Simulation summary

| formula | space group | system | theory | remark | result |
|---|---|---|---|---|---|
| In2ZrN2 | R-3m | - | r2SCAN+rVV10 | - | m$_e$* 1.00 m_e |
| Ga$_2$PdAgTi$_2$ | P$\bar{6}$m2 | at 12 GPa | PBEsol | without LO-TO splitting | ω$_{max}$(Γ) 315 cm-1 |
| Sr$_3$BaSSe$_3$ | Pmmm | - | r2SCAN | - | D$_{calc}$ 4.405 g/cm³; mean distance to the closest neighbouring atom 3.130 angstrom; cell parameter a 4.468 angstrom; b lattice parameter 6.309 angstrom; lattice parameter c 8.949 angstrom; Ba–neighbour distance averaged over the 6 closest atoms 3.200 angstrom |
| Ga$_4$AsPSb$_2$ | I$\bar{4}$ | - | r2SCAN | - | lowest optical phonon frequency at Γ (imaginary shown as negative) 71.66 cm-1 |